Q: What does ensemble Monte Carlo (on r2SCAN's valleys corrected by HSE06) give for MgCd3Te4 in Amm2, orthorhombic?
A: The percentage fall in electron velocity from its maximum on doubling the field is 27 %, the maximum electron drift velocity is 1.51 10⁷ cm/s, the field E at which electron vd reaches 90% of v_max is 15 kV/cm, the electron drift mobility in the field direction from Monte Carlo simulation is 940 cm²/Vs, the field strength at which the electron drift velocity vd peaks is 20 kV/cm and the average electron energy at 100 kV/cm is 1.055 eV.

Task: estimate the ensemble Monte Carlo (on r2SCAN's valleys corrected by HSE06) result for ZnIn2SeS3 in P2/m, monoclinic.
Answer: percentage fall in electron velocity from its maximum on doubling the field 24 %, maximum electron drift velocity 1.25 10⁷ cm/s, field E at which electron vd reaches 90% of v_max 35 kV/cm, electron drift mobility in the field direction from Monte Carlo simulation 440 cm²/Vs, field strength at which the electron drift velocity vd peaks 49 kV/cm and average electron energy at 100 kV/cm 0.297 eV

Q: What does ensemble Monte Carlo (on r2SCAN's valleys corrected by HSE06) give for Cd7ZnTe8 in F-43m, cubic?
A: The percentage fall in electron velocity from its maximum on doubling the field is 33 %, the maximum electron drift velocity is 1.48 10⁷ cm/s, the field E at which electron vd reaches 90% of v_max is 10 kV/cm, the electron drift mobility in the field direction from Monte Carlo simulation is 1400 cm²/Vs, the field strength at which the electron drift velocity vd peaks is 13 kV/cm and the average electron energy at 100 kV/cm is 1.155 eV.

Task: estimate the ensemble Monte Carlo (on r2SCAN's valleys corrected by HSE06) result for InAl4P5 in I-4, tetragonal.
Answer: percentage fall in electron velocity from its maximum on doubling the field 14 %, maximum electron drift velocity 1.31 10⁷ cm/s, field E at which electron vd reaches 90% of v_max 66 kV/cm, electron drift mobility in the field direction from Monte Carlo simulation 480 cm²/Vs, average electron energy at 100 kV/cm 0.155 eV and mean electron velocity over the first 50 nm of travel (E = 100 kV/cm) 1.33 10⁷ cm/s

Q: What does ensemble Monte Carlo (on r2SCAN's valleys corrected by HSE06) give for LiBeP in P6_3mc, hexagonal?
A: The percentage fall in electron velocity from its maximum on doubling the field is 11 %, the maximum electron drift velocity is 1.43 10⁷ cm/s, the field E at which electron vd reaches 90% of v_max is 180 kV/cm, the electron drift mobility in the field direction from Monte Carlo simulation is 300 cm²/Vs, the average electron energy at 100 kV/cm is 0.084 eV and the mean electron velocity over the first 50 nm of travel (E = 100 kV/cm) is 1.05 10⁷ cm/s.

Q: What does ensemble Monte Carlo (on r2SCAN's valleys corrected by HSE06) give for CdZnGe2P4 in I-4?
A: The percentage fall in electron velocity from its maximum on doubling the field is 13 %, the maximum electron drift velocity is 0.95 10⁷ cm/s, the field E at which electron vd reaches 90% of v_max is 19 kV/cm, the electron drift mobility in the field direction from Monte Carlo simulation is 860 cm²/Vs, the average electron energy at 100 kV/cm is 0.224 eV and the mean electron velocity over the first 50 nm of travel (E = 100 kV/cm) is 1.00 10⁷ cm/s.

Q: What does ensemble Monte Carlo (on r2SCAN's valleys corrected by HSE06) give for LiSrP in P6_3/mmc, hexagonal?
A: The percentage fall in electron velocity from its maximum on doubling the field is 19 %, the maximum electron drift velocity is 0.92 10⁷ cm/s, the field E at which electron vd reaches 90% of v_max is 150 kV/cm, the electron drift mobility in the field direction from Monte Carlo simulation is 83 cm²/Vs, the average electron energy at 100 kV/cm is 0.061 eV and the mean electron velocity over the first 50 nm of travel (E = 100 kV/cm) is 0.62 10⁷ cm/s.

Task: estimate the ensemble Monte Carlo (on r2SCAN's valleys corrected by HSE06) result for AgGa2AsS2 in Cmc2_1, orthorhombic.
Answer: percentage fall in electron velocity from its maximum on doubling the field 27 %, maximum electron drift velocity 1.89 10⁷ cm/s, field E at which electron vd reaches 90% of v_max 19 kV/cm, electron drift mobility in the field direction from Monte Carlo simulation 1300 cm²/Vs, field strength at which the electron drift velocity vd peaks 26 kV/cm and average electron energy at 100 kV/cm 0.714 eV

Q: What does ensemble Monte Carlo (on r2SCAN's valleys corrected by HSE06) give for AgInSiSe4 in I-4, tetragonal?
A: The percentage fall in electron velocity from its maximum on doubling the field is 24 %, the maximum electron drift velocity is 1.33 10⁷ cm/s, the field E at which electron vd reaches 90% of v_max is 27 kV/cm, the electron drift mobility in the field direction from Monte Carlo simulation is 550 cm²/Vs, the field strength at which the electron drift velocity vd peaks is 38 kV/cm and the average electron energy at 100 kV/cm is 0.437 eV.

Task: estimate the ensemble Monte Carlo (on r2SCAN's valleys corrected by HSE06) result for Mg2CdZnSe4 in I-42m.
Answer: percentage fall in electron velocity from its maximum on doubling the field 29 %, maximum electron drift velocity 1.82 10⁷ cm/s, field E at which electron vd reaches 90% of v_max 41 kV/cm, electron drift mobility in the field direction from Monte Carlo simulation 480 cm²/Vs, field strength at which the electron drift velocity vd peaks 54 kV/cm and average electron energy at 100 kV/cm 0.900 eV

Task: estimate the ensemble Monte Carlo (on r2SCAN's valleys corrected by HSE06) result for In5AsP4 in I-4, tetragonal.
Answer: percentage fall in electron velocity from its maximum on doubling the field 35 %, maximum electron drift velocity 2.71 10⁷ cm/s, field E at which electron vd reaches 90% of v_max 6.9 kV/cm, electron drift mobility in the field direction from Monte Carlo simulation 6300 cm²/Vs, field strength at which the electron drift velocity vd peaks 9.7 kV/cm and average electron energy at 100 kV/cm 1.174 eV

Task: estimate the ensemble Monte Carlo (on r2SCAN's valleys corrected by HSE06) result for SrIn2P2 in P63/mmc.
Answer: percentage fall in electron velocity from its maximum on doubling the field 37 %, maximum electron drift velocity 1.18 10⁷ cm/s, field E at which electron vd reaches 90% of v_max 10 kV/cm, electron drift mobility in the field direction from Monte Carlo simulation 1500 cm²/Vs, field strength at which the electron drift velocity vd peaks 14 kV/cm and average electron energy at 100 kV/cm 0.366 eV